Calculated properties

HSE gives Na2SnF6 in P42/mnm a calculated widest gap near the Fermi level of 7.580 eV and a calculated gap between filled and empty levels of 7.580 eV. r²SCAN predicts that Sc2GeTe4(100) in I-4m2 (5.8 Å film) has a mean distance to the nearest neighbour of 2.777 Å, a distance between the film's outermost nuclei of 3.770 Å and a shortest distance between two atoms of 2.733 Å. GGA-PBEsol gives VGeO4 in I41md an elastic Debye temperature of 725.2 K. HSE predicts that Au5Ag2(001) in C2/c (3.7 Å film) has a density of states within about 0.2 eV of the Fermi level of 0.319 states/eV per atom. MACE-MPA-0 (machine-learned potential) gives a Mo-on-Al substitution (Mo_{Al}) in chalcopyrite CuAlS2 (1 in 8) a substitution energy of 3.19 eV. LDA predicts that a neutral H vacancy (V_{H}) in AuTeH in P-1 (36-atom cell) has a density of states within about 0.4 eV of the Fermi level of 0.188 states/eV per atom. MACE-MPA-0+D3(BJ) (machine-learned potential) gives In2Ga4Te3S3 in Cm (remark: without LO-TO splitting) a highest zone-center phonon of 297 cm⁻¹. mBEEF predicts that KTlCl4(001) in I41/a (3.8 Å film) has an electron affinity of 4.74 eV. GGA-PBEsol predicts that a neutral Mo-on-vanadium antisite (Mo_{V}) in VMo4Ge3 in C2/c (32-atom cell, from the pure elements) has a formation energy of 0.47 eV. r²SCAN predicts that a Tl-on-Al substitution (Tl_{Al}) (site 2 of 4) in ScHf3Al8 in Cm (1 in 24) has a substitution energy of 1.85 eV. r²SCAN predicts that V2NbTa2C5 in R3m has a density of states within about 0.4 eV of the Fermi level of 0.433 states/eV per atom. PBEsol+DMFT predicts that Fe5Ir4(110) in I4/mmm (11.0 Å film) has a largest lasting moment of a d shell in the paramagnet of 2.574 μB and a largest instantaneous moment of a d shell of 2.807 μB. GGA-PBEsol gives Y2Ni3 in Cmce a bulk modulus of 110 GPa. GGA-PBEsol gives a Mn-on-Ni substitution (Mn_{Ni}) (next to 4 In and 8 Ni) in Ni6InSb in P4/mmm (1 in 24) a density of states within about 0.4 eV of the Fermi level of 0.668 states/eV per atom, a spin polarisation near the Fermi level of -8.66 %, a net spin moment of the cell of 4.566 μB and a largest spin moment on one atom of 3.397 μB. r²SCAN+SOC gives Cs2BiF6(111) in Fm-3m (10.7 Å film) a density of states within about 0.2 eV of the Fermi level of 0.549 states/eV per atom. LDA predicts that a B-on-N substitution (B_{N}) in Ba2IrAgN in P4/mmm (1 in 6) (remark: doubtful: it includes the strain energy of another functional's geometry) has a substitution energy of 2.87 eV.